Computed values

## amorphous SiO2 dried to 1.4 free OH per nm², with strained Si atoms exposed, reaction SiH3Me → SiH2Me* + H* (opening one of the surface's Si-O bonds; SiH3Me = methylsilane), at a gas pressure of 10 Pa, in a 1.45 nm² simulation cell
transition-state theory on optB88-vdW//r²SCAN+rVV10 results
remark: r2SCAN+rVV10 missed its lab check on sticking probabilities; one patch of a glass that a learned potential made; the product can fall back, so it assumes a further step that takes 1 s; the slab has a lower form
log10 of the net rate per site in s⁻¹ at 150 °C, ignoring competing reactions: 1.3
log10 of the net rate per site in s⁻¹ at 250 °C, ignoring competing reactions: 1.0
log10 of the net rate per site in s⁻¹ at 350 °C, ignoring competing reactions: 0.4
log10 of the net rate per site in s⁻¹ at 450 °C, ignoring competing reactions: -1.2

## amorphous Si3N4 film surface with NH2 and NH site densities of 4.3 and 4.3 nm⁻², respectively, reaction [C8H17O3P]H* + RuO4 → [C8H17O3P]ORuO2(OH)* at a full inhibitor layer of octylphosphonic acid (bound by OctPO3H2 + NH2* → PC8H18O3* + NH3; 4.3 per nm²), at a gas pressure of 10 Pa, in a 1.16 nm² simulation cell
transition-state theory on r²SCAN+rVV10 results
remark: not checked against measurements; its edge-sharing tetrahedra may be unusually reactive; one patch of a glass that a learned potential made; the slab has a lower form; with estimated vibrations
log10 of the net rate per site in s⁻¹ at 150 °C, ignoring competing reactions: -5.3
log10 of the net rate per site in s⁻¹ at 250 °C, ignoring competing reactions: -4.1
log10 of the net rate per site in s⁻¹ at 350 °C, ignoring competing reactions: -3.3

## amorphous HfO2 surface bearing 6.7 OH groups per nm², reaction O-[C4H12NSi]* + Hf(OtBu)4 → O-Hf(OtBu)3* + [C4H12NSi]OtBu (Hf(OtBu)4 = tetrakis(tert-butoxo)hafnium) at a full inhibitor layer of bis(dimethylamino)dimethylsilane (bound by SiMe2(NMe2)2 + H* → SiC4H12N* + C2H7N; 1.7 per nm²), less one molecule per cell,, at a gas pressure of 10 Pa, in a 1.19 nm² simulation cell
transition-state theory on r²SCAN+rVV10 results
remark: not checked against measurements; crowded by its periodic images; from a constrained structure, not a true saddle; one patch of a glass that a learned potential made; with estimated vibrations
log10 of the net rate per site in s⁻¹ at 150 °C, ignoring competing reactions: -6.1
log10 of the net rate per site in s⁻¹ at 250 °C, ignoring competing reactions: -6.4
log10 of the net rate per site in s⁻¹ at 350 °C, ignoring competing reactions: -6.5

## clean W(110) surface, reaction Ta(NMe2)5 → Ta(NMe2)4* + NMe2* (Ta(NMe2)5 = pentakis(dimethylamido)tantalum) at a full inhibitor layer of acetylacetone (enol) (bound by Hacac → C5H7O2* + ½ H2; 2.7 per nm²), less one molecule per cell,, at a gas pressure of 10 Pa, in a 1.48 nm² simulation cell
transition-state theory on rev-vdW-DF2//r²SCAN+rVV10 results
remark: not checked against measurements; a product has no bond to the surface, and might desorb; the product can fall back, so it assumes a further step that takes 1 s; with estimated vibrations
log10 of the net rate per site in s⁻¹ at 150 °C, ignoring competing reactions: -11.9
log10 of the net rate per site in s⁻¹ at 250 °C, ignoring competing reactions: -11.0
log10 of the net rate per site in s⁻¹ at 350 °C, ignoring competing reactions: -11.6

## amorphous Al2O3 with 7.2 OH per nm², reaction O-H* + MoOCl4 → O-MoOCl3* + HCl at a full inhibitor layer of (dimethylamino)trimethylsilane (bound by SiMe3(NMe2) + H* → SiC3H9* + C2H7N; 2.7 per nm²), less one molecule per cell,, 1.11 nm² cell, gas at 10 Pa
transition-state theory on r²SCAN+rVV10 results
remark: not checked against measurements; one patch of a glass that a learned potential made; the slab has a lower form; with estimated vibrations
log10 of the net rate per site in s⁻¹ at 250 °C, ignoring competing reactions: 4.2
log10 of the net rate per site in s⁻¹ at 400 °C, ignoring competing reactions: 4.0
log10 of the net rate per site in s⁻¹ at 550 °C, ignoring competing reactions: 3.7

## bare Cu(111), reaction tBuCOOH → C5H9O2* + H* (by C-H scission; tBuCOOH = pivalic acid), 0.88 nm² cell, gas at 10 Pa
transition-state theory on optB88-vdW//r²SCAN+rVV10 results
remark: r2SCAN+rVV10 missed its lab check on sticking probabilities; assumes that the H is carried off; with estimated vibrations
log10 of the net rate per site in s⁻¹ at 150 °C, ignoring competing reactions: -11.0
log10 of the net rate per site in s⁻¹ at 250 °C, ignoring competing reactions: -8.9
log10 of the net rate per site in s⁻¹ at 350 °C, ignoring competing reactions: -7.4
log10 of the net rate per site in s⁻¹ at 450 °C, ignoring competing reactions: -6.3

## Si0.5Ge0.5(100)-(2×1) with the dangling bond of each dimer atom saturated by one H, reaction Ge-H* + HfCl4 → Ge-Cl* + HfHCl3, at a gas pressure of 10 Pa, in a 1.22 nm² simulation cell
transition-state theory on HSE06-D3(BJ)//r²SCAN+rVV10 results
remark: r2SCAN+rVV10 missed its lab check on sticking probabilities; one random arrangement of the alloy; with estimated vibrations
log10 of the net rate per site in s⁻¹ at 150 °C, ignoring competing reactions: -9.5
log10 of the net rate per site in s⁻¹ at 250 °C, ignoring competing reactions: -6.8
log10 of the net rate per site in s⁻¹ at 350 °C, ignoring competing reactions: -5.1
log10 of the net rate per site in s⁻¹ at 450 °C, ignoring competing reactions: -4.1

## amorphous Ta2O5 with 4.7 OH per nm², reaction O-H* + Ru(tmm)(CO)3 → O-Ru(CO)3(tmm·H)* (Ru(tmm)(CO)3 = tricarbonyl(trimethylenemethane)ruthenium) at a full inhibitor layer of butanethiol (bound by BuSH + OH* → C4H9S* + H2O; 3.1 per nm²), 1.27 nm² cell, gas at 10 Pa
transition-state theory on optB88-vdW//r²SCAN+rVV10 results
remark: not checked against measurements; one patch of a glass that a learned potential made; the product can fall back, so it assumes a further step that takes 1 s; the slab has a lower form; with estimated vibrations
log10 of the net rate per site in s⁻¹ at 150 °C, ignoring competing reactions: -10.4
log10 of the net rate per site in s⁻¹ at 250 °C, ignoring competing reactions: -8.8
log10 of the net rate per site in s⁻¹ at 350 °C, ignoring competing reactions: -9.3